Computed values

Crystal & Case & Method & Remark & Initial-state O 1s binding-energy shift (relative to its element's mean in the defect-free film) [eV] & Initial-state O 1s binding-energy shift (relative to the same atom without the defect) [eV] \\
\hline
amorphous InGaZnO$_4$ quenched at 270 K/ps & O atom (bonded to 1 In and 2 Ga; to 2 In and 1 Ga without the defect; 2.38 Å from the defect) at an O vacancy (charge +2; the missing O was bonded to 1 In and 2 Ga; nearest metals Ga at 1.6 Å, Ga at 2.1 Å, In at 2.3 Å, In at 3.3 Å and Zn at 3.6 Å) & DFT (r2SCAN) & not checked against measurements; a learned potential made the glass; includes a lasting rearrangement of the glass; without the cell's charged background, about 0.2 eV higher per unit of positive charge; with the core hole its sign may differ & 0.87 & 0.81 \\